Calculated properties

Formula  Space group  Method  Result
Sr3CaIr2O9  P21/c  r²SCAN  sizes of spin moments (with spin-orbit coupling, Ir) 0.74 μB; sizes of spin moments (with spin-orbit coupling, O) 0.14 μB; net spin moment (with spin-orbit coupling) 3.61 μB per formula unit
NiPt2  P-3m1  r²SCAN  sizes of spin moments (with spin-orbit coupling, Ni) 1.14 μB; sizes of spin moments (with spin-orbit coupling, Pt) 0.17 μB
Cs2AgPtO4  Amm2  r²SCAN  sizes of spin moments (with spin-orbit coupling, Pt) 0.34 μB
NiPd6Au  P4/mmm  r²SCAN  sizes of spin moments (with spin-orbit coupling, Ni) 1.13 μB; net spin moment (with spin-orbit coupling) 2.71 μB per formula unit
NpRu2RhB2  Cmmm  r²SCAN  sizes of spin moments (with spin-orbit coupling, Np) 3.29 μB; sizes of spin moments (with spin-orbit coupling, Ru) 0.18 μB; net spin moment (with spin-orbit coupling) 3.34 μB per formula unit
Rb2NaHgF6  I4/mmm  r²SCAN  sizes of spin moments (with spin-orbit coupling, Hg) 0.35 μB; net spin moment (with spin-orbit coupling) 0.99 μB per formula unit
Ac3Cu2AmO8  P4mm  r²SCAN  sizes of spin moments (with spin-orbit coupling, Am) 4.90 μB; net spin moment (with spin-orbit coupling) 5.28 μB per formula unit
CsCuUS4  P21/m  r2SCAN+rVV10  sizes of spin moments (with spin-orbit coupling, U) 1.24 μB; net spin moment (with spin-orbit coupling) 1.17 μB per formula unit
NaNpGeO5  C2/c  r²SCAN  sizes of spin moments (with spin-orbit coupling, Np) 1.69 μB
AcPtGeO6  P312  r²SCAN  sizes of spin moments (with spin-orbit coupling, Pt) 0.28 μB; net spin moment (with spin-orbit coupling) 0.88 μB per formula unit
Ca2CdNpO6  R3  r2SCAN+U  sizes of spin moments (with spin-orbit coupling, Np) 0.98 μB
RbAgPuBr6  P-31c  r2SCAN+U  sizes of spin moments (with spin-orbit coupling, Pu) 3.85 μB; net spin moment (with spin-orbit coupling) 3.86 μB per formula unit
CsCeSnSe4  P21/m  r2SCAN+rVV10  sizes of spin moments (with spin-orbit coupling, Ce) 1.00 μB
Ag2Cr3TaS8  P2/m  r²SCAN  sizes of spin moments (with spin-orbit coupling, Cr) 2.71 μB
Co5Ir  Cmmm  r²SCAN  sizes of spin moments (with spin-orbit coupling, Co) 2.03 μB; sizes of spin moments (with spin-orbit coupling, Ir) 0.79 μB; net spin moment (with spin-orbit coupling) 10.44 μB per formula unit
Y2UAs3  I4/mmm  r²SCAN  sizes of spin moments (with spin-orbit coupling, U) 2.19 μB; net spin moment (with spin-orbit coupling) 2.62 μB per formula unit
CeGdO2Te  I4mm  r²SCAN  sizes of spin moments (with spin-orbit coupling, Ce) 0.89 μB; sizes of spin moments (with spin-orbit coupling, Gd) 6.83 μB
CoMn2Te4  C2/m  r²SCAN  sizes of spin moments (with spin-orbit coupling, Co) 1.51 μB; sizes of spin moments (with spin-orbit coupling, Mn) 4.06 μB; net spin moment (with spin-orbit coupling) 9.21 μB per formula unit
K2UZrS4  P2/m  r²SCAN  sizes of spin moments (with spin-orbit coupling, U) 2.19 μB
Mn2PtI8  C2/m  r2SCAN+U+rVV10  sizes of spin moments (with spin-orbit coupling, Mn) 4.48 μB
WCo2Ni6  C2/m  r²SCAN  sizes of spin moments (with spin-orbit coupling, W) 0.22 μB; sizes of spin moments (with spin-orbit coupling, Co) 1.53 μB; net spin moment (with spin-orbit coupling) 4.79 μB per formula unit
GdAu2Si2  I4/mmm  r²SCAN  sizes of spin moments (with spin-orbit coupling, Gd) 7.07 μB
Cs2Cu3ThF12  C2  r2SCAN+U  sizes of spin moments (with spin-orbit coupling, Cu) 0.80 μB
K3Ca2UO6  C2/m  r2SCAN+U  sizes of spin moments (with spin-orbit coupling, U) 0.84 μB; net spin moment (with spin-orbit coupling) 0.94 μB per formula unit